First-principles data

formula	space group	system	experimental value	method	remark	computed energy gap [eV]
wurtzite magnesium telluride	P6₃mc	starting from the wurtzite structure	band gap 3.49 eV (β, wurtzite, direct)	DFT (PBE)	-	2.50
Al3AsSb2	P3m1	-	-	DFT-LDA	-	0.55
hexagonal HgS (mercuric sulfide)	P6₃mc	biaxial ε∥ = +0.75%, (0001) plane	unstrained HgS (P3121): band gap 2.1 eV (red form)	WC	-	0.00
tetragonal InAl₅N₆	P4/mmm	-	-	HSE06@PBE	-	3.54
trigonal Cd₂SeTe	P3m1	-	-	HSE06 hybrid DFT	-	1.23
tetragonal SnZnO₂	P4mm	external pressure of 3 GPa	-	vdW-DF-cx	-	0.88
Ge3Sn2SiN8	Pm	+1% uniaxial strain along [100]	-	HSE06@PBE	-	2.78
RbTaO3	Amm2	on the lattice of KTaO3	-	HSE06 hybrid DFT	-	3.52
trigonal GaBPSb	P3m1	biaxial ε∥ = +1.6%, (10-10) plane	-	GLLB-SC	-	0.73
tetragonal InPb₂	I4/mmm	-	-	DFT (PBE)	-	0.00
WTe₂ (tungsten telluride)	-	sheet	-	DFT (PBEsol)	-	1.22
orthorhombic NbTi₅O₁₀	Amm2	-	-	DFT-LDA	-	0.00
tetragonal GaLiCs₂Br₆	P4/mmm	-	-	DFT (PBE)	-	0.00
B1 cesium chloride	-	-	CsCl (CsCl type, Pm-3m): band gap 8.3 eV (mostly low-temperature values)	HSE06@PBE	-	6.27
orthorhombic CoFeLu₂C₂	Pmmm	-	-	r2SCAN meta-GGA	-	0.00
cubic In₂Ge₂O₇ (indium germanate)	Fd-3m	external pressure of 6 GPa	In2Ge2O7 (C2/m) at ambient pressure: band gap 4.43 eV	r2SCAN+D3(BJ)	-	2.35
cubic gallium antimonide	-	-	band gap 0.73 eV (298 K)	HSE06 hybrid DFT	-	0.27
In2SeS	P-6m2	P-6m2 order with 0% unlike pairs	-	PBEsol0	-	1.82
rhombohedral Al₂YLuO₆	R32	-	-	rev-vdW-DF2	-	5.26
orthorhombic Zr₃Ta₂CN₄	Amm2	-	-	DFT (PBE)	-	0.00
rhombohedral CsPbCl₃ (cesium lead trichloride)	R3m	-	-	HSE06@PBE	-	2.48
rhombohedral CdPb₃S₄	R-3m	biaxial ε∥ = +3%, (0001) plane	-	DFT-LDA	-	0.28
trigonal Sr₂GeMnO₆	P-3m1	-	-	PBE0	not the ground state	4.75
trigonal HfTiO₄ (hafnium titanate)	P-3m1	-	HfTiO4 (orthorhombic, Pbcn): optical gap 3.42 eV (film, annealed, indirect allowed transition, XPS Hf:Ti 0.38:0.62, optical absorption)	HSEsol	-	3.81